formula, space group, case, method, remark, calculated electronic band gap [eV], observed
CrTi₃ZrN₅, I4mm, (001) in-plane biaxial strain of -1.6%, DFT (PBEsol), -, 0.0, -
Ni₂AgCuAl₂, Amm2, -, AM05, -, 0.0, -
Cu2NiSn, Amm2, -, DFT (PBE), -, 0.0, -
In₃P₂As, I4̄m2, -, PBEsol0, -, 1.3, -
Cs₂ScAgCl₆, P4/mmm, -, HSEsol, -, 3.3, -
GeSb2Se2Te2, R3m, -, rev-vdW-DF2, doubtful: the gap is so narrow that the bands may be crossed or inverted, 0.1, -
AuAg8In2Sb, Amm2, +1.6% biaxial strain in the (001) plane, DFT (PBE), -, 0.0, -
SmRuSi, P4/nmm, "(001) in-plane biaxial strain of +2.4%, no out-of-plane cell relaxation", LDA (VWN), -, 0.0, -
InAlO₃, I4/mcm, -, vdW-DF-cx, -, 0.7, -
Y₂InN₃, P3̄m1, under 5 GPa, DFT (r2SCAN), -, 1.7, -
WMoCo₆, P6̄m2, under 5 GPa, DFT (PBEsol), -, 0.0, -
Sc2BiO4I, P4/mmm, -, hybrid DFT (HSE06), -, 3.4, -
GaAl4Sb5, Imm2, "+2% uniaxial strain along [010], other dimensions held", DFT (PBEsol), -, 0.9, "Al0.8Ga0.2Sb (alloy, F-43m): band gap = 1.49 eV (300 K, cast ingot, p-type 8.6e17 to 2.8e18 cm-3, optical)"
GeSb₂S₂Te₂, R3m, -, hybrid DFT (HSE06), -, 1.0, -
NaLuO₂, I4₁/amd, (001) in-plane biaxial strain of +2.25%, DFT (PBEsol), -, 3.6, -
GaP, -, -, GW (G₀W₀@LDA), -, 2.3, "band gap = 2.25 eV (zincblende, 300 K)"